Computed values

When the reaction Zr(C2H5)2* + F* + C2H6(g) → Zr(C2H5)3* + HF(g) at a top Zr atom (originally bonded to 6 F; already out on the surface, 6.4 Å from its lattice site) on fluorinated monoclinic ZrO2(-111) surface at a F coverage of 18.0 nm⁻² (1.33 nm² cell of a rebuilt version of the surface) is calculated with RPBE//r²SCAN+rVV10 (remark: not checked against measurements; the last uptake includes an O atom's return to its site; the surface has many rebuilt forms, and lower ones may exist; the surface is metastable, as it has a lower form), the reaction energy of the ligand uptake step is 2.07 eV.